Calculated properties

Q: What does r2SCAN+D3(BJ) give for the tetragonal TaNb4Ge3(101) surface in I4/mcm (9.1 Å film)?
A: The E_surf is 2.38 J/m2.

Q: What does optB88-vdW give for the cubic LiZrRhSn(110) surface in F-43m (4.5 Å film) (remark: doubtful: it includes the strain energy of another functional's geometry)?
A: The E_surf is 1.48 J/m2.

Task: estimate the r2SCAN+SOC result for the (10-10) surface of Y3AuAl3Ge2 in P-62m (12.1 Å film) (remark: doubtful: it includes the strain energy of another functional's geometry).
Answer: E_surf 1.01 J/m2

Q: What does PET-OMAD-S (machine-learned potential) give for the trigonal La2AgIn3(11-20) surface in P3m1 (7.3 Å film) (remark: doubtful: the cells may differ in a second way, such as a distortion that only some of them made, so their differences needn't come from the stated change)?
A: The E_surf is 0.85 J/m2.

Task: estimate the mBEEF result for the rhombohedral Hf6AlN(11-20) surface in R-3 (12.4 Å film) (remark: doubtful: it includes the strain energy of another functional's geometry).
Answer: E_surf 2.02 J/m2

Q: What does DFT-r2SCAN give for the monoclinic Zr3Ga3Al(100) surface in C2/m (9.7 Å film)?
A: The E_surf is 1.70 J/m2.

Task: estimate the r2SCAN+D4 result for the (110) surface of FrK2As in Fm-3m (11.7 Å film).
Answer: E_surf 0.30 J/m2

Q: What does r2SCAN+D3(BJ) give for the tetragonal HfNbIn(110) surface in I4mm (7.5 Å film)?
A: The E_surf is 2.07 J/m2.

Task: estimate the DFT-PBEsol result for the cubic LiZrPtGa(110) surface in F-43m (11.1 Å film).
Answer: E_surf 1.83 J/m2

Task: estimate the DFT (LDA) result for the monoclinic IrBiSe(010) surface in P2_1/c (9.5 Å film) (remark: doubtful: it includes the strain energy of another functional's geometry).
Answer: E_surf 1.30 J/m2

Q: What does DFT-r2SCAN give for the hexagonal BaSr2Au6(10-10) surface in P6/mmm (7.1 Å film)?
A: The E_surf is 0.81 J/m2.

Q: What does DFT-r2SCAN give for the hexagonal Hf5MoN6(10-10) surface in P-62m (9.2 Å film)?
A: The E_surf is 2.63 J/m2.

Task: estimate the r2SCAN+rVV10+SOC result for the (010) surface of MoPt2SiGe2 in Pmc21 (9.3 Å film) (remark: doubtful: it includes the strain energy of another functional's geometry).
Answer: E_surf 2.78 J/m2

Q: What does DFT-r2SCAN give for the (11-20) surface of TaNi2P2 in P-3m1 (14.6 Å film)?
A: The E_surf is 1.55 J/m2.

Task: estimate the DFT-r2SCAN result for the cubic Sr2HgGe(110) surface in Fm-3m (5.5 Å film).
Answer: E_surf 0.60 J/m2

Q: What does DFT-PBEsol give for the orthorhombic Co3Si(100) surface in Pmmn (4.0 Å film)?
A: The E_surf is 2.20 J/m2.